Relaxed structures from a DFT study of interstitial H in amorphous In-Mg-Zn oxide (In:Mg:Zn = 3:1:2)

They can include metastable forms and reference structures, such as a clean host or a free molecule. Learned potentials proposed many of the starting structures, and made any amorphous part.

A periodic cell (HIn36Mg12O90Zn24, charge +1), relaxed in HSE06:
163
Lattice="12.8256 0 0 0 12.8256 0 0 0 12.8256" pbc="T T T"
In 2.188 10.182 0.025
O 4.227 11.611 0.145
Zn 2.076 3.052 0.176
O 9.803 11.618 0.47
O 11.768 7.747 0.741
Zn 6.441 5.558 0.942
In 3.13 5.724 0.92
In 5.817 8.502 0.928
In 10.749 9.626 1.01
O 2.218 1.331 1.179
In 12.137 2.562 1.181
In 11.009 5.693 1.228
O 7.504 7.273 1.168
Mg 0.732 12.67 1.332
O 6.856 0.485 1.429
O 10.393 3.662 1.394
O 7.508 4.008 1.398
O 4.855 6.685 1.432
O 7.19 10.375 1.416
In 9.47 0.549 1.75
O 12.219 10.926 1.713
O 1.682 9.338 1.816
O 2.755 3.913 1.944
O 11.772 0.691 2.034
H 11.685 11.702 1.983
Zn 0.442 7.555 2.148
In 5.587 11.666 2.076
Zn 6.776 2.302 2.2
O 4.897 9.424 2.538
O 12.478 5.739 2.647
O 2.178 6.638 2.633
O 9.739 9.055 2.736
In 3.49 1.885 2.756
Zn 8.528 7.458 2.775
O 8.643 2.038 3.039
O 0.243 2.934 3.004
O 9.748 5.989 2.956
In 3.146 8.428 3.021
O 4.168 12.653 3.124
O 1.286 12.233 3.228
O 5.271 2.629 3.268
In 8.906 4.07 3.315
In 8.431 10.546 3.338
In 1.386 4.658 3.409
In 0.571 10.304 3.547
O 9.432 12.273 3.49
O 12.504 8.453 3.696
In 0.42 1.142 3.903
O 6.522 10.94 4.044
O 7.325 7.454 4.341
In 11.391 6.062 4.465
In 5.879 8.927 4.487
O 2.507 9.955 4.523
Mg 8.752 0.888 4.573
O 2.48 1.494 4.612
Mg 10.915 9.192 4.58
O 7.353 4.052 4.725
O 4.158 7.768 4.772
In 2.957 12.138 4.757
Mg 6.132 2.51 4.968
O 2.76 4.565 5.016
O 11.912 10.901 5.018
O 10.211 4.275 5.072
O 0.044 4.767 5.186
O 9.066 9.744 5.264
Zn 6.814 5.748 5.358
O 7.057 0.832 5.521
Mg 3.915 5.996 5.495
Zn 11.742 3.155 5.726
Zn 8.823 7.865 5.735
O 12.448 1.309 5.763
O 10.771 7.524 5.768
Mg 3.156 2.846 5.889
Zn 11.106 12.53 5.911
Zn 3.163 8.937 6.037
In 6.315 11.681 5.995
O 9.82 1.124 6.158
O 5.911 9.609 6.433
O 4.348 12.155 6.431
O 4.977 2.601 6.524
O 1.528 11.899 6.476
O 5.383 5.497 6.675
O 8.189 6.234 6.677
Zn 0.007 10.643 6.733
In 1.351 5.015 6.756
In 9.424 4.52 7.029
O 2.805 6.605 7.019
Zn 1.119 0.944 7.114
Zn 9.332 10.387 7.098
O 1.841 3.09 7.305
In 8.134 1.135 7.383
O 7.882 11.69 7.421
O 11.212 3.545 7.63
O 11.001 11.385 7.587
Zn 4.731 1.065 7.684
Mg 5.982 3.82 7.657
O 0.096 6.288 7.848
Mg 11.336 7.676 7.865
O 0.171 9.087 7.855
O 3.189 9.373 7.854
O 7.958 3.313 7.955
O 9.384 8.7 8.107
In 2.935 11.517 8.085
Zn 1.548 7.682 8.178
Zn 5.165 9.201 8.159
O 2.942 0.809 8.316
Zn 11.201 1.754 8.311
In 4.305 6.125 8.498
In 8.114 7.103 8.499
O 10.081 5.909 8.628
O 6.437 0.87 8.659
O 0.097 1.141 8.823
Mg 11.994 4.935 8.882
O 5.895 7.511 8.973
O 9.525 1.054 9.1
Mg 1.827 2.341 9.167
O 4.937 4.298 9.238
O 5.166 10.802 9.349
Zn 10.245 12.023 9.279
In 7.041 11.824 9.352
O 1.563 11.407 9.642
O 2.597 6.668 9.718
In 12.805 10.106 9.737
Mg 8.651 2.72 9.79
O 0.565 3.765 9.783
O 11.438 8.566 10.058
Mg 9.566 9.053 10.165
O 8.779 10.901 10.161
O 8.394 7.309 10.5
Zn 10.107 5.641 10.597
O 11.644 11.747 10.635
In 0.59 0.182 10.688
O 10.132 3.607 10.768
O 12.129 5.841 10.769
Zn 6.377 7.262 10.898
In 1.43 5.128 11.032
O 2.112 1.634 11.052
Zn 12.047 3.12 11.127
O 7.325 2.958 11.248
In 5.21 3.822 11.23
Zn 2.704 7.84 11.201
O 1.083 9.132 11.338
In 5.047 10.528 11.382
O 6.696 12.027 11.47
In 12.488 7.636 11.634
O 6.017 5.653 11.841
O 6.513 9.077 11.832
Zn 10.651 0.051 12.006
O 3.222 4.383 11.999
O 12.073 1.359 12.053
O 4.935 1.91 12.175
O 3.817 9.015 12.194
In 3.309 0.566 12.341
In 6.877 1.129 12.259
O 9.533 9.089 12.255
In 8.137 10.684 12.329
O 9.626 5.706 12.512
O 1.657 6.666 12.457
Zn 8.665 7.379 12.479
O 1.468 12.036 12.486
In 8.937 3.581 12.638
O 9.08 1.365 12.664
O 0.291 3.883 12.711

A periodic cell (HIn36Mg12O90Zn24, charge +1), relaxed in r2SCAN:
163
Lattice="12.8256 0 0 0 12.8256 0 0 0 12.8256" pbc="T T T"
In 1.671 10.072 0.024
Zn 2.042 3.036 0.116
O 4.461 11.799 0.258
O 9.796 11.642 0.497
O 11.759 7.708 0.677
In 3.148 5.722 0.92
Zn 6.448 5.59 0.998
In 5.887 8.554 1.005
In 10.854 9.711 0.955
In 11.074 5.67 1.137
O 2.081 1.344 1.219
O 7.551 7.283 1.184
O 12.614 10.696 1.245
Mg 0.54 12.594 1.247
In 12.18 2.58 1.266
O 10.38 3.648 1.4
O 7.51 4.017 1.43
O 7.25 10.37 1.432
O 7.027 0.472 1.485
O 4.846 6.766 1.521
In 9.512 0.597 1.698
O 1.785 9.101 1.83
O 2.75 3.872 1.918
O 11.713 0.702 2.088
Zn 0.504 7.474 2.072
In 5.618 11.71 2.097
Zn 6.798 2.296 2.22
O 12.523 5.694 2.592
O 4.965 9.471 2.624
In 3.459 1.891 2.748
O 2.227 6.532 2.71
O 9.828 9.099 2.697
Zn 8.604 7.474 2.785
O 9.805 6.007 2.905
In 3.274 8.305 3.007
O 8.709 1.995 3.06
O 0.178 2.926 3.149
O 1.28 12.172 3.156
O 4.203 12.69 3.174
O 5.277 2.622 3.253
In 8.96 4.075 3.278
In 0.589 10.222 3.324
In 8.414 10.464 3.307
In 1.417 4.624 3.435
O 12.483 8.393 3.642
O 9.575 12.222 3.577
H 10.475 11.902 3.81
In 0.413 1.053 3.907
O 6.583 11.017 4.064
O 7.386 7.5 4.347
In 11.434 6.109 4.404
O 2.463 9.894 4.519
Mg 8.85 0.943 4.646
O 2.46 1.462 4.62
In 5.915 8.962 4.564
Mg 10.937 9.177 4.566
O 7.38 4.056 4.692
In 2.945 12.086 4.732
O 4.225 7.75 4.821
O 11.874 10.973 4.903
Mg 6.136 2.524 4.962
O 10.255 4.256 5.032
O 2.795 4.524 5.047
O 0.069 4.825 5.197
O 9.106 9.788 5.242
Zn 6.839 5.755 5.326
O 7.117 0.873 5.516
Mg 3.949 5.963 5.505
Zn 11.814 3.173 5.682
O 12.493 1.303 5.81
O 10.779 7.531 5.767
Zn 8.836 7.919 5.833
Mg 3.148 2.806 5.905
Zn 3.08 8.856 6.029
In 6.33 11.739 6.015
Zn 11.252 12.56 6.196
O 9.878 1.096 6.251
O 1.552 11.909 6.448
O 4.352 12.169 6.445
O 4.986 2.599 6.53
O 6.006 9.651 6.505
Zn 0.182 10.534 6.457
O 8.198 6.206 6.647
O 5.426 5.51 6.698
In 1.361 5.024 6.784
In 9.444 4.511 6.988
O 2.807 6.629 7.002
Zn 9.316 10.418 7.096
Zn 1.156 0.952 7.157
O 1.854 3.095 7.344
In 8.131 1.16 7.422
O 7.904 11.739 7.448
O 11.248 3.558 7.603
Zn 4.706 1.077 7.7
Mg 5.982 3.823 7.679
O 0.182 9.067 7.663
O 11.03 11.297 7.706
Mg 11.319 7.649 7.813
O 3.18 9.347 7.838
O 0.093 6.293 7.889
O 7.964 3.324 7.966
O 9.201 8.669 7.984
In 2.965 11.5 8.101
Zn 1.54 7.704 8.185
Zn 5.141 9.214 8.17
O 2.924 0.815 8.344
Zn 11.202 1.802 8.357
In 4.277 6.137 8.521
In 7.997 7.032 8.492
O 10.041 5.899 8.628
O 6.403 0.895 8.674
O 0.095 1.174 8.852
Mg 11.979 4.927 8.902
O 5.847 7.53 9.012
O 9.524 1.08 9.136
Mg 1.833 2.386 9.219
O 4.941 4.313 9.267
Zn 10.169 12.056 9.328
O 5.064 10.835 9.369
In 6.968 11.819 9.355
In 12.639 10.191 9.474
O 1.469 11.408 9.542
O 2.557 6.709 9.721
Mg 8.631 2.732 9.814
O 0.55 3.791 9.839
O 11.311 8.58 9.789
Mg 9.45 9.038 10.056
O 8.73 10.883 10.133
O 8.32 7.338 10.498
Zn 10.043 5.607 10.567
O 11.604 11.774 10.647
In 0.616 0.173 10.693
O 10.148 3.587 10.76
O 12.062 5.857 10.772
Zn 6.319 7.3 10.955
O 2.126 1.687 11.103
In 1.371 5.217 11.082
O 0.879 9.121 11.143
Zn 12.049 3.094 11.17
Zn 2.633 7.923 11.178
O 7.296 2.989 11.261
In 5.186 3.844 11.278
In 12.234 7.732 11.486
In 4.918 10.599 11.451
O 6.705 12.043 11.461
O 5.959 5.699 11.918
O 6.409 9.116 11.863
Zn 10.642 0.081 11.982
O 3.188 4.402 11.993
O 12.115 1.34 12.124
O 9.586 9.1 12.196
O 3.55 9.226 12.17
In 6.857 1.128 12.289
O 4.933 1.964 12.31
In 8.144 10.688 12.306
In 3.296 0.577 12.444
O 1.57 12.066 12.425
O 9.589 5.696 12.476
O 1.687 6.736 12.507
Zn 8.696 7.404 12.475
O 9.092 1.374 12.585
In 8.923 3.59 12.636
O 0.233 3.94 12.752

A periodic cell (HIn36Mg12O90Zn24, charge +1), relaxed in HSE06:
163
Lattice="12.8256 0 0 0 12.8256 0 0 0 12.8256" pbc="T T T"
In 1.688 10.096 0.037
Zn 2.077 3.056 0.155
O 4.483 11.818 0.232
O 9.796 11.649 0.501
O 11.741 7.699 0.688
In 3.145 5.734 0.929
Zn 6.465 5.58 0.96
In 5.902 8.532 1.022
In 10.853 9.715 0.965
O 2.143 1.356 1.203
In 12.175 2.592 1.244
In 11.034 5.693 1.194
O 7.566 7.277 1.181
O 12.598 10.713 1.245
Mg 0.529 12.609 1.237
O 10.394 3.665 1.397
O 7.528 4.008 1.421
O 7.239 10.381 1.438
O 7.005 0.483 1.473
O 4.864 6.737 1.467
In 9.527 0.603 1.697
O 1.776 9.135 1.833
O 2.767 3.901 1.941
O 11.708 0.73 2.078
Zn 0.484 7.502 2.109
In 5.616 11.721 2.086
Zn 6.794 2.305 2.213
O 12.497 5.721 2.635
O 4.969 9.43 2.624
O 2.221 6.562 2.701
O 9.807 9.1 2.686
In 3.468 1.885 2.752
Zn 8.593 7.467 2.795
O 9.779 5.984 2.942
O 8.712 1.992 3.05
In 3.24 8.345 3.024
O 0.224 2.935 3.089
O 1.26 12.21 3.151
O 4.193 12.674 3.164
O 5.274 2.603 3.257
In 8.937 4.06 3.297
In 0.574 10.272 3.325
In 8.402 10.46 3.307
In 1.414 4.644 3.429
O 12.492 8.46 3.638
O 9.551 12.215 3.561
H 10.444 11.9 3.811
In 0.418 1.093 3.894
O 6.576 10.998 4.062
In 11.404 6.055 4.447
O 7.375 7.494 4.359
O 2.476 9.941 4.49
Mg 8.791 0.928 4.622
O 2.464 1.472 4.613
In 5.906 8.945 4.556
Mg 10.934 9.18 4.552
O 7.359 4.048 4.682
In 2.933 12.106 4.725
O 4.193 7.766 4.826
O 11.847 10.99 4.892
Mg 6.119 2.522 4.967
O 2.778 4.545 5.046
O 10.222 4.256 5.069
O 0.056 4.786 5.201
O 9.099 9.769 5.227
Zn 6.838 5.743 5.349
O 7.082 0.86 5.518
Mg 3.928 5.982 5.522
Zn 11.776 3.163 5.722
O 12.475 1.312 5.779
O 10.79 7.525 5.753
Zn 8.847 7.9 5.831
Mg 3.145 2.821 5.897
Zn 3.113 8.949 6.01
In 6.307 11.725 6.006
Zn 11.206 12.595 6.138
O 9.832 1.114 6.201
O 1.519 11.91 6.44
O 4.333 12.157 6.43
O 4.973 2.598 6.531
O 5.956 9.65 6.48
Zn 0.08 10.579 6.522
O 5.409 5.499 6.691
O 8.195 6.202 6.678
In 1.357 5.01 6.773
In 9.431 4.506 7.03
O 2.805 6.586 7.037
Zn 1.138 0.965 7.141
Zn 9.305 10.411 7.077
O 1.845 3.085 7.329
In 8.125 1.147 7.41
O 7.884 11.723 7.43
O 11.232 3.561 7.633
O 11.019 11.319 7.641
Zn 4.709 1.062 7.689
Mg 5.971 3.818 7.675
O 0.169 9.08 7.713
Mg 11.327 7.664 7.827
O 3.179 9.374 7.827
O 0.088 6.288 7.859
O 7.955 3.309 7.969
O 9.243 8.664 7.987
In 2.916 11.509 8.073
Zn 1.541 7.688 8.171
Zn 5.142 9.219 8.18
O 2.921 0.801 8.323
Zn 11.211 1.823 8.421
In 4.283 6.124 8.526
In 8.032 7.048 8.511
O 6.413 0.867 8.66
O 10.031 5.891 8.651
O 0.103 1.171 8.857
Mg 12.008 4.933 8.898
O 5.852 7.514 8.996
O 9.526 1.067 9.115
Mg 1.842 2.368 9.205
O 4.936 4.304 9.263
Zn 10.191 12.036 9.296
O 5.12 10.807 9.397
In 6.989 11.809 9.356
In 12.672 10.154 9.55
O 1.474 11.394 9.555
O 2.573 6.71 9.731
Mg 8.638 2.711 9.815
O 0.582 3.793 9.827
O 11.328 8.563 9.847
Mg 9.473 9.046 10.08
O 8.747 10.882 10.125
O 8.314 7.381 10.499
Zn 10.09 5.569 10.583
O 11.62 11.774 10.624
In 0.633 0.167 10.688
O 10.165 3.559 10.766
O 12.101 5.842 10.759
Zn 6.323 7.304 10.942
O 2.146 1.652 11.069
In 1.416 5.198 11.07
Zn 12.09 3.093 11.172
Zn 2.625 7.926 11.191
O 0.87 9.113 11.198
O 7.321 2.97 11.265
In 5.201 3.837 11.264
In 12.267 7.688 11.521
In 4.941 10.591 11.461
O 6.744 12.041 11.462
O 6.003 5.673 11.877
O 6.398 9.102 11.893
Zn 10.663 0.067 11.988
O 3.213 4.404 12.004
O 12.134 1.328 12.122
O 9.579 9.119 12.221
O 3.536 9.257 12.151
In 6.867 1.123 12.283
O 4.95 1.958 12.262
In 8.149 10.691 12.32
In 3.31 0.583 12.422
O 1.573 12.075 12.435
O 9.61 5.693 12.479
O 1.689 6.713 12.494
Zn 8.708 7.404 12.465
O 9.103 1.377 12.605
In 8.94 3.577 12.637
O 0.273 3.913 12.745

A periodic cell (HIn36Mg12O90Zn24, charge +1), relaxed in r2SCAN:
163
Lattice="12.8256 0 0 0 12.8256 0 0 0 12.8256" pbc="T T T"
Zn 2.018 2.895 0.09
In 1.738 10.098 0.091
O 4.379 11.707 0.238
O 9.815 11.672 0.437
O 11.752 7.756 0.705
In 5.765 8.567 0.945
In 10.856 9.785 0.946
In 3.085 5.619 0.973
Zn 6.386 5.62 1.002
O 2.206 1.271 1.241
In 10.834 5.885 1.183
O 7.451 7.324 1.188
O 12.624 10.73 1.349
Mg 0.632 12.635 1.335
O 10.289 3.807 1.433
O 7.453 4.066 1.425
O 7.219 10.385 1.418
O 6.861 0.515 1.462
O 4.739 6.759 1.533
O 11.881 1.064 1.623
In 9.714 0.667 1.691
In 12.237 3.167 1.724
O 1.764 9.048 1.85
O 2.585 3.807 2.009
Zn 0.493 7.387 2.008
In 5.608 11.696 2.078
Zn 6.819 2.307 2.228
O 12.453 5.442 2.454
O 4.929 9.461 2.613
O 2.156 6.505 2.736
O 9.794 9.17 2.663
In 3.519 1.84 2.784
Zn 8.516 7.628 2.767
O 8.722 2.088 2.993
O 9.737 6.157 2.974
In 3.279 8.245 3.012
O 1.27 12.154 3.213
O 4.202 12.635 3.205
O 5.289 2.667 3.271
In 8.924 4.158 3.291
In 8.506 10.689 3.278
In 0.574 10.144 3.362
O 9.629 12.372 3.467
In 1.479 4.673 3.602
O 12.409 8.223 3.594
O 0.082 2.935 3.657
O 6.591 11.003 4.038
In 0.558 1.004 4.088
In 11.47 6.241 4.372
O 7.356 7.479 4.353
In 5.935 8.979 4.524
Mg 10.899 9.189 4.522
O 2.46 9.826 4.51
Mg 8.852 0.962 4.551
O 2.554 1.426 4.689
O 7.405 4.064 4.754
O 4.25 7.723 4.823
In 2.995 11.996 4.771
O 11.99 10.82 4.906
Mg 6.15 2.533 4.982
O 10.312 4.348 4.971
O 2.869 4.509 5.138
O 0.146 5.084 5.234
O 9.078 9.801 5.203
Zn 6.845 5.772 5.357
O 7.135 0.872 5.488
Zn 11.903 3.264 5.543
Mg 3.997 5.964 5.58
O 10.78 7.593 5.808
Zn 8.838 7.919 5.765
Zn 11.135 12.439 5.845
O 12.48 1.223 5.904
Mg 3.18 2.786 5.993
Zn 3.089 8.815 6.037
In 6.371 11.729 5.986
O 9.893 1.089 6.198
O 6.041 9.637 6.481
O 1.598 11.815 6.469
O 4.395 12.136 6.464
O 5.026 2.582 6.571
O 8.239 6.231 6.638
Zn 0.106 10.541 6.591
O 5.47 5.507 6.753
In 9.483 4.518 6.939
In 1.377 5.041 6.886
O 2.84 6.632 7.059
Zn 9.31 10.388 7.053
Zn 1.152 0.803 7.198
In 8.153 1.154 7.384
O 1.866 3.119 7.386
O 7.92 11.731 7.441
O 11.31 3.568 7.493
O 11.042 11.3 7.512
Zn 4.735 1.054 7.73
Mg 6.026 3.811 7.709
O 0.206 9.038 7.762
O 3.216 9.306 7.845
O 8.014 3.32 7.943
Mg 11.331 7.648 7.852
Zn 11.228 1.7 8.006
O 0.126 6.294 8.01
O 9.26 8.713 8.055
Zn 5.186 9.203 8.139
In 3.03 11.456 8.115
O 2.933 0.786 8.339
Zn 1.586 7.698 8.255
In 8.045 7.071 8.471
O 10.073 5.891 8.617
In 4.312 6.13 8.565
O 6.445 0.9 8.68
O 0.077 1.127 8.816
Mg 11.945 4.893 8.91
O 5.878 7.533 9
O 9.583 1.064 9.076
Zn 10.262 12.036 9.144
Mg 1.779 2.349 9.207
O 4.951 4.295 9.281
O 5.088 10.831 9.344
In 7.016 11.828 9.359
In 12.739 10.077 9.595
O 1.561 11.329 9.586
Mg 8.661 2.701 9.793
O 0.521 3.757 9.849
O 2.596 6.674 9.801
O 11.349 8.509 9.885
Mg 9.5 9.078 10.102
O 8.799 10.96 10.161
O 8.337 7.344 10.482
O 11.618 11.667 10.544
In 0.607 0.098 10.616
Zn 9.989 5.66 10.57
O 10.084 3.636 10.783
O 12.029 5.759 10.868
Zn 6.327 7.277 10.926
O 2.073 1.628 11.097
In 1.385 5.146 11.087
O 7.285 2.985 11.24
Zn 11.956 3.178 11.187
In 5.188 3.826 11.282
Zn 2.673 7.848 11.295
O 0.943 9.068 11.252
In 4.921 10.567 11.412
In 12.31 7.637 11.539
O 6.674 12.028 11.457
Zn 10.406 12.785 11.737
O 11.904 1.254 11.769
O 6.419 9.097 11.828
O 5.893 5.716 11.918
O 3.168 4.327 12.055
O 4.904 1.923 12.218
O 9.559 9.121 12.22
In 6.846 1.126 12.285
O 3.62 9.155 12.264
In 8.113 10.696 12.335
In 3.307 0.522 12.388
O 1.505 12.068 12.434
O 9.461 5.755 12.463
Zn 8.583 7.477 12.469
O 9.059 1.377 12.594
In 8.87 3.61 12.64
O 1.625 6.653 12.553
O 0.249 3.728 12.745
H 12.021 1.278 12.754

A periodic cell (HIn36Mg12O90Zn24, charge +1), relaxed in HSE06:
163
Lattice="12.8256 0 0 0 12.8256 0 0 0 12.8256" pbc="T T T"
Zn 2.038 2.919 0.109
In 1.704 10.103 0.086
O 4.415 11.745 0.222
O 9.811 11.665 0.441
O 11.733 7.749 0.699
In 3.097 5.633 0.969
Zn 6.408 5.61 0.971
In 5.822 8.552 0.991
In 10.844 9.782 0.958
O 2.234 1.285 1.242
In 10.832 5.881 1.208
O 7.491 7.309 1.193
Mg 0.626 12.639 1.337
O 10.298 3.813 1.444
O 7.476 4.056 1.414
O 7.216 10.393 1.425
O 12.605 10.73 1.354
O 6.829 0.533 1.456
O 4.766 6.748 1.488
O 11.87 1.063 1.605
In 9.719 0.662 1.698
In 12.229 3.152 1.714
O 1.753 9.072 1.853
O 2.606 3.83 2.008
Zn 0.488 7.398 2.019
In 5.611 11.709 2.074
Zn 6.827 2.322 2.233
O 12.456 5.466 2.465
O 4.938 9.434 2.62
O 2.174 6.524 2.727
O 9.784 9.173 2.664
In 3.533 1.827 2.788
Zn 8.528 7.609 2.792
O 8.735 2.086 2.995
O 9.748 6.138 2.995
In 3.26 8.278 3.015
O 1.247 12.174 3.217
O 4.19 12.614 3.2
O 5.288 2.646 3.28
In 8.937 4.144 3.308
In 8.501 10.678 3.295
In 0.559 10.163 3.362
O 9.594 12.368 3.454
O 0.104 2.938 3.621
In 1.485 4.687 3.582
O 12.411 8.236 3.6
O 6.59 10.989 4.042
In 0.582 1.03 4.094
In 11.479 6.234 4.383
O 7.358 7.485 4.373
Mg 8.823 0.952 4.543
In 5.932 8.969 4.529
Mg 10.9 9.185 4.526
O 2.455 9.854 4.497
O 2.568 1.433 4.686
O 7.396 4.063 4.727
O 4.231 7.734 4.816
In 2.988 12.003 4.77
O 11.986 10.817 4.903
Mg 6.148 2.536 4.986
O 10.304 4.348 4.996
O 2.858 4.525 5.13
O 0.148 5.066 5.221
O 9.082 9.789 5.201
Zn 6.852 5.761 5.368
O 7.116 0.866 5.493
Zn 11.892 3.26 5.546
Mg 3.984 5.977 5.582
O 10.789 7.583 5.806
Zn 8.847 7.908 5.794
Zn 11.125 12.455 5.843
O 12.474 1.241 5.882
Mg 3.187 2.805 5.985
Zn 3.113 8.857 6.023
In 6.351 11.726 5.98
O 9.866 1.087 6.175
O 5.991 9.648 6.466
O 1.584 11.829 6.463
O 4.381 12.133 6.457
O 5.023 2.586 6.571
Zn 0.082 10.55 6.601
O 5.456 5.5 6.741
O 8.237 6.212 6.668
In 1.381 5.036 6.866
In 9.489 4.512 6.964
Zn 9.291 10.388 7.049
O 2.843 6.611 7.074
Zn 1.145 0.822 7.196
In 8.151 1.145 7.377
O 1.873 3.122 7.38
O 7.893 11.723 7.434
O 11.31 3.571 7.51
O 11.024 11.307 7.498
Zn 4.737 1.051 7.723
Mg 6.025 3.812 7.701
O 0.199 9.045 7.782
O 3.212 9.333 7.833
O 8.015 3.312 7.94
Mg 11.338 7.648 7.853
O 0.127 6.288 7.976
O 9.242 8.698 8.038
Zn 11.229 1.722 8.056
In 2.998 11.464 8.104
Zn 1.583 7.688 8.242
Zn 5.181 9.211 8.153
O 2.935 0.776 8.338
In 8.055 7.057 8.49
O 10.07 5.88 8.635
In 4.312 6.118 8.561
O 6.454 0.887 8.671
O 0.087 1.133 8.825
Mg 11.977 4.898 8.903
O 5.869 7.518 8.989
O 9.582 1.063 9.061
Zn 10.253 12.026 9.141
Mg 1.786 2.345 9.207
O 4.957 4.295 9.274
O 5.113 10.819 9.373
In 7.012 11.825 9.361
In 12.726 10.072 9.61
O 1.541 11.324 9.579
Mg 8.66 2.69 9.795
O 2.601 6.676 9.799
O 0.55 3.769 9.856
O 11.328 8.514 9.885
Mg 9.483 9.079 10.095
O 8.79 10.952 10.146
O 8.314 7.371 10.483
O 11.622 11.676 10.53
In 0.619 0.093 10.615
Zn 10.027 5.613 10.577
O 10.095 3.606 10.797
O 12.065 5.768 10.844
Zn 6.314 7.281 10.921
O 2.08 1.607 11.09
In 1.413 5.159 11.081
O 7.303 2.963 11.248
Zn 11.988 3.169 11.188
In 5.198 3.817 11.266
Zn 2.633 7.868 11.287
O 0.885 9.066 11.273
In 4.928 10.566 11.432
In 12.266 7.635 11.538
O 6.707 12.025 11.461
O 11.922 1.244 11.772
Zn 10.43 12.777 11.761
O 5.927 5.686 11.889
O 6.387 9.082 11.867
O 3.18 4.336 12.052
O 4.91 1.92 12.174
O 9.554 9.132 12.227
O 3.553 9.219 12.209
In 6.842 1.12 12.285
In 8.116 10.696 12.344
In 3.309 0.53 12.388
O 1.504 12.071 12.447
O 9.499 5.747 12.46
O 1.644 6.645 12.55
Zn 8.607 7.464 12.457
O 9.06 1.373 12.623
In 8.885 3.59 12.647
H 12.031 1.274 12.753
O 0.254 3.719 12.761

A periodic cell (HIn36Mg12O90Zn24, charge -1), relaxed in r2SCAN:
163
Lattice="12.8256 0 0 0 12.8256 0 0 0 12.8256" pbc="T T T"
Zn 2.073 2.992 0.108
In 1.704 10.082 0.062
O 4.311 11.681 0.316
O 9.81 11.638 0.46
O 11.752 7.736 0.708
In 3.178 5.702 0.918
Zn 6.429 5.605 1.034
In 10.84 9.747 0.989
In 5.905 8.558 1.053
O 2.143 1.317 1.202
In 11.018 5.741 1.198
O 7.557 7.275 1.219
Mg 0.569 12.591 1.246
In 12.177 2.615 1.263
O 12.627 10.691 1.279
O 6.957 0.497 1.377
O 10.409 3.717 1.438
O 7.52 4.083 1.483
O 7.253 10.361 1.465
O 4.831 6.782 1.597
In 9.558 0.556 1.779
O 2.758 3.86 1.92
O 1.787 9.088 1.856
O 11.792 0.731 2.07
Zn 6.813 2.291 2.148
Zn 0.515 7.474 2.072
In 5.621 11.724 2.064
O 12.52 5.701 2.589
O 4.955 9.479 2.641
O 2.228 6.521 2.703
O 9.812 9.129 2.726
In 3.482 1.875 2.751
Zn 8.593 7.541 2.824
O 8.667 2.067 3.043
O 9.789 6.059 2.957
In 3.295 8.277 3.013
O 5.297 2.645 3.205
O 0.182 2.941 3.16
O 1.3 12.155 3.165
O 4.233 12.696 3.196
In 8.934 4.115 3.319
In 1.421 4.632 3.424
In 0.584 10.205 3.367
In 8.461 10.587 3.357
O 9.492 12.3 3.537
O 12.459 8.354 3.657
In 0.398 1.042 3.883
O 6.563 11.01 4.097
In 11.457 6.174 4.416
O 7.377 7.502 4.384
O 2.481 9.865 4.514
Mg 8.792 0.925 4.58
O 2.453 1.459 4.611
In 5.928 8.991 4.576
Mg 10.921 9.21 4.578
In 2.945 12.063 4.723
O 7.373 4.079 4.756
O 4.25 7.746 4.837
Mg 6.136 2.535 4.926
O 10.262 4.299 5.038
O 2.799 4.549 5.031
O 11.958 10.896 4.952
O 0.08 4.865 5.184
O 9.097 9.796 5.284
Zn 6.835 5.785 5.364
O 7.088 0.88 5.511
Mg 3.962 5.965 5.525
Zn 11.826 3.193 5.62
O 12.484 1.3 5.789
O 10.784 7.562 5.807
Mg 3.115 2.828 5.879
Zn 8.837 7.934 5.865
Zn 11.13 12.476 5.93
Zn 3.1 8.863 6.039
In 6.349 11.74 6.058
O 9.87 1.096 6.166
O 4.342 12.128 6.415
O 4.955 2.64 6.467
O 6.027 9.641 6.535
O 1.569 11.859 6.46
Zn 0.119 10.564 6.588
O 5.429 5.51 6.729
O 8.213 6.211 6.676
In 1.355 5.048 6.784
In 9.448 4.495 7.004
O 2.812 6.634 7.011
Zn 1.136 0.879 7.126
Zn 9.295 10.428 7.136
O 1.872 3.143 7.344
In 8.155 1.16 7.391
O 7.899 11.751 7.515
Zn 4.652 1.075 7.57
O 11.292 3.58 7.555
O 11.031 11.319 7.635
Mg 5.985 3.783 7.68
O 0.181 9.06 7.756
O 0.09 6.304 7.898
Mg 11.314 7.66 7.852
O 3.194 9.326 7.854
O 7.978 3.307 7.993
O 9.199 8.669 8.023
In 2.992 11.487 8.116
Zn 11.266 1.768 8.182
Zn 1.552 7.705 8.208
Zn 5.168 9.243 8.205
O 2.9 0.813 8.28
O 6.322 0.902 8.498
In 4.283 6.126 8.533
In 7.999 7.024 8.521
O 10.05 5.887 8.651
O 0.13 1.167 8.822
Mg 11.991 4.916 8.896
O 9.642 1.106 9.01
O 5.839 7.528 9.029
Mg 1.833 2.37 9.18
O 4.969 4.312 9.277
Zn 10.179 12.066 9.288
O 5.043 10.875 9.373
In 6.961 11.97 9.466
In 12.656 10.174 9.559
O 1.496 11.391 9.561
O 2.551 6.677 9.73
O 0.554 3.772 9.829
O 11.287 8.579 9.837
Mg 8.64 2.629 9.88
Mg 9.426 9.059 10.083
O 8.732 10.916 10.164
H 7.819 0.781 10.504
O 8.294 7.339 10.519
Zn 10.055 5.558 10.579
O 11.608 11.779 10.625
In 0.622 0.175 10.678
O 10.163 3.56 10.785
O 12.08 5.847 10.773
Zn 6.284 7.274 10.974
O 2.159 1.658 11.069
Zn 12.049 3.055 11.145
In 1.365 5.173 11.106
Zn 2.594 7.879 11.192
O 0.862 9.1 11.203
O 7.34 3.173 11.336
In 5.222 3.833 11.291
In 12.201 7.713 11.518
In 4.886 10.526 11.464
O 6.559 11.844 11.578
O 6.381 9.034 11.899
Zn 10.645 0.097 11.994
O 3.204 4.367 11.999
O 5.836 5.734 11.986
In 6.971 1.089 12.145
O 12.144 1.323 12.101
O 4.997 1.883 12.179
O 9.578 9.089 12.223
O 3.523 9.162 12.178
In 8.133 10.667 12.333
In 3.338 0.542 12.408
O 1.552 12.06 12.41
O 9.603 5.724 12.477
O 1.683 6.692 12.531
Zn 8.663 7.407 12.483
O 9.197 1.433 12.714
In 8.942 3.615 12.695
O 0.284 3.89 12.723
